crystal	symmetry	case	expt.	theory	remark	result
BaC2N2S2	No. 15	neutral missing C atom (V_C), 28-atom cell	-	DFT-PBEsol	-	net spin magnetisation per cell 2 Bohr magnetons; largest single-site spin moment (m_max) 0.650 Bohr magnetons
(0 1 0)-oriented TaNbP4 surface	No. 8	9.7 Å film	-	DFT-HSE06	-	vacuum work function 4.6 eV
Pt6SiGe2	No. 174	-	-	DFT (LDA)	doubtful: it includes the strain energy of another functional's geometry	enthalpy of formation -0.5 eV per atom
W3Mo2	C2/m	(110) surface, 4.2 Å film	-	DFT-PBEsol	-	density of states N(E) averaged over approximately E_F ± 0.2 eV 1.021 states/eV per atom
(0 0 1)-oriented MnP-type PdSi surface	No. 62	9.1 Å film	-	DFT-PBE	-	density of states at the Fermi energy 0.582 states/eV per atom
InGa5Al2Se8	P3m1	-	-	PBE+D3(BJ)	-	lattice constant a 3.795 Å; cell length c 32.25 Å
Zn2SeS	No. 8	-	-	DFT-PBE	-	calculated band gap 1.7 eV
(1 0 0)-oriented GaAlO3 surface	No. 31	10.7 Å film	-	DFT-PBEsol	doubtful: the cells may differ in a second way, such as a distortion that only some of them made, so their differences needn't come from the stated change	EA 4.4 eV
Nb4VC2N3	No. 187	substitutional Mn on the vanadium site (Mn_V), 1 in 4	-	TPSS	-	density of states N(E) averaged over approximately E_F ± 0.4 eV 0.422 states/eV per atom; spin polarization near the Fermi level -7.57 %; net spin magnetisation per cell 1.446 Bohr magnetons; largest single-site spin moment (m_max) 0.926 Bohr magnetons
orthorhombic PtSi	Pnma	(010) surface, 7.2 Å film	-	DFT-PBEsol	-	specific surface energy 1.7 J/m²
(0 0 1)-oriented monoclinic ZrO2 surface	No. 14	8.0 Å film	ZrO2 (phase not stated): electron affinity = 2.4 eV	DFT-HSE06	doubtful: a label or description may not fit the structure that was computed	EA 2.7 eV
B2 IrAl	No. 221	-	-	DFT-PBE	-	average band velocity magnitude at E_F 4.662 10⁵ m/s